r2SCAN with HSE06 band edges predicts that an O monovacancy (V_O) in AgHfO(AsO4) [C2/c] (on the 4e position, fractional coordinates 0, 0.07, 0.25) (remark: further charges may be stable; The perfect crystal gains by a distortion that a defect or a carrier set off in another calculation, so it is probably unstable at 0 K, and these numbers are for the undistorted form) has a zero phonon line (hole capture at charge +1) of 2.56 eV, a relaxation energy (hole capture at charge +1) of 1.17 eV, a mean phonon energy (hole capture at charge +1) of 43 meV, a classical barrier to nonradiative capture (hole capture at charge +1) of 0.41 eV, an emission peak if radiative (hole capture at charge +1) of 1.38 eV and an emission width at 300 K (hole capture at charge +1) of 0.64 eV.
DFT-r2SCAN gives the (100) surface of Y2Fe2Si2C [C2/m] (outermost layer a half-occupied layer of C, subsurface Y) an outer atoms move out from slab middle (C) of -0.35 Å.
DFT-HSE06 predicts that the (100) surface of zincblende cadmium(II) selenide (outermost layer a half-occupied layer of Cd, subsurface Se, from the bulk band edges) has an electron affinity of 4.41 eV. In experiments on CdSe (wurtzite, P63mc), the electron affinity is 4.95 eV (300 K).
DFT-HSE06 gives H at an interstitial site (H_i) in dicalcium plumbide [Pnma] a transition level above valence band (0/-1) of 0.00 eV and a transition level below conduction band (0/-1) of 0.36 eV.
DFT-HSE06 gives the (101) surface of Ag2ZnFeF7 weberite (outermost layer 2 F, subsurface 2 F and AgZn2Fe, from the bulk band edges) an electron affinity of 4.74 eV.
r2SCAN+rVV10 predicts that the (120) surface of SnO [Pmn21] (ending in O over Sn) has a surface energy of 0.54 J/m2.
r2SCAN with HSE06 band edges predicts that Li at an interstitial site (Li_i) in tungsten dinitride [Fd-3m] (equilibrated with the crystal's decomposition phases) has a formation energy with Fermi level at valence band top (charge +1) of -1.31 eV and a formation energy with Fermi level at valence band top (charge 0) of 0.06 eV.
r2SCAN+rVV10 predicts that the (0001) surface of ordered MoSe1.5S0.5 [P-6m2] (outermost layer S, subsurface Mo and, on the other side, outermost layer Se, subsurface Mo, Se, Se, Mo, Se and Se) has a mean surface energy of 0.20 J/m², a cleavage energy of 24.5 meV/Å² and a mean tensile surface stress averaged over directions of 0.0 N/m.